Calculated properties

When ordered Mg0.25Cd0.75Te in Pmm2, no. 25 (+3.6% shear strain between [001] and [010]) is calculated with DFT-r2SCAN, the energy relative to the unstrained cell is 2.752 meV/atom and the shear stress is 0.702 GPa.
We ran DFT-r2SCAN on ordered Sc0.25Ga0.25Al0.5N in Pmm2, no. 25 (+1% biaxial strain in the (001) plane) and found that its energy relative to the unstrained cell is 1.533 meV/atom and its mean in-plane stress, positive in tension is 2.082 GPa.
When SnGeO2 in P4mm (-3% biaxial strain in the (001) plane) is calculated with DFT (LDA), the energy relative to the unstrained cell is 20.01 meV/atom and the mean in-plane stress, positive in tension is -7.543 GPa.
When Ga3P2As in P3m1 (-3% biaxial strain in the (0001) plane) is calculated with DFT-PBEsol, the energy relative to the unstrained cell is 24.16 meV/atom and the mean in-plane stress, positive in tension is -6.179 GPa.
When zinc blende magnesium telluride (-1.2% uniaxial strain along [001]) is calculated with DFT-r2SCAN, the energy relative to the unstrained cell is 0.320 meV/atom and the uniaxial stress, positive in tension is -0.256 GPa.
When AgSeO3 in P21/m, no. 11 (+4.5% biaxial strain in the (001) plane, other dimensions held) is calculated with DFT-PBEsol, the energy relative to the unstrained cell is 22.59 meV/atom and the mean in-plane stress, positive in tension is 5.636 GPa.
When ScAuAg in I4mm, no. 107 (-1% uniaxial strain along [110]) is calculated with PET-MAD-S 1.6 (machine-learned potential), the energy relative to the unstrained cell is 0.928 meV/atom and the uniaxial stress, positive in tension is -1.610 GPa.
When BNbO4 in F-43m (-1% biaxial strain in the (001) plane) is calculated with r²SCAN+D3(BJ), the energy relative to the unstrained cell is 1.372 meV/atom and the mean in-plane stress, positive in tension is -1.207 GPa.